Compound	Case	Method	Remark	Breaking Co-N bond distance at the TS [Å]	Modulus of the imaginary harmonic frequency of the transition structure on a rigid slab [1/cm]	net adsorbate charge at the transition state from Bader analysis [e]	Zero-point vibrational energy correction to the forward reaction barrier [eV]
reaction Co(NO)* → Co* + NO* on Co/Si-terminated CoSi(100) precovered with 15.4 Si per nm²	lateral cell area: 1.17 nm²	rev-vdW-DF2	the surface itself rearranges; the program warned about an electronic state; the layer rearranges into a higher form than its reference, and a lower one may exist	2.76	247	-2.25	-0.04